formula, symmetry, case, functional, result
triclinic C11H8BrN3O, "P-1, no. 2", at 2 GPa, HSE06+D3, longest Br bond length in the first coordination shell 1.877 Å; ΔV/V -11.67 %
triclinic C7H5Br2NO2, "P-1, no. 2", +3% uniaxial strain along [001], r2SCAN+D3(BJ), longest Br bond length in the first coordination shell 1.897 Å
orthorhombic cesium lead bromide, "Pnma, no. 62", -1.6% uniaxial strain along [010], r2SCAN, longest Br bond length in the first coordination shell 3.241 Å; average lateral strain 0.598 %
monoclinic C3H3BrN2O3, "P21/m, no. 11", at 2 GPa, HSE06+D3, longest Br bond length in the first coordination shell 1.826 Å; ΔV/V -12.24 %
monoclinic SnIBr2, "C2/m, no. 12", -3% biaxial strain in the (001) plane, HSE06+D3, longest Br bond length in the first coordination shell 2.467 Å
monoclinic molybdenum tetrabromide (MoBr4), "C2/m, no. 12", +0.8% uniaxial strain along [001], r2SCAN+rVV10, longest Br bond length in the first coordination shell 2.652 Å
monoclinic Ga2IBr, "C2/m, no. 12", -2.4% biaxial strain in the (001) plane, HSE06+D3, longest Br bond length in the first coordination shell 2.551 Å; strain component in the direction normal to (001) 3.214 %
monoclinic C10H8Br2Fe, "P21, no. 4", at 1 GPa, r2SCAN+D3(BJ), longest Br bond length in the first coordination shell 1.881 Å; ΔV/V -7.018 %
triclinic C8H6BrN3O2, "P-1, no. 2", -1.2% biaxial strain in the (001) plane, r2SCAN+D3(BJ), longest Br bond length in the first coordination shell 1.895 Å; strain component in the direction normal to (001) 0.814 %
triclinic CuFeBr2I2, "P1, no. 1", +2% biaxial strain in the (010) plane, HSE06, longest Br bond length in the first coordination shell 2.507 Å; strain component in the direction normal to (010) -0.920 %
monoclinic TlNbOBr4, "C2, no. 5", -0.8% biaxial strain in the (010) plane, r2SCAN+rVV10, longest Br bond length in the first coordination shell 2.561 Å; strain component in the direction normal to (010) 0.301 %
monoclinic C6Br4O6Ru2, "C2/m, no. 12", at 2 GPa, HSE06+D3, longest Br bond length in the first coordination shell 2.556 Å; ΔV/V -12.08 %
orthorhombic TiBr2Cl, "Amm2, no. 38", -0.5% biaxial strain in the (100) plane, HSE06+D3, longest Br bond length in the first coordination shell 2.595 Å; strain component in the direction normal to (100) 0.048 %
triclinic AgSb2Br12, "P-1, no. 2", -, r2SCAN+D3(BJ), longest Br bond length in the first coordination shell 2.734 Å
C16H4Br4N4, P-1, +2.4% biaxial strain in the (100) plane, HSE06+D3, longest Br bond length in the first coordination shell 1.874 Å; strain component in the direction normal to (100) -2.756 %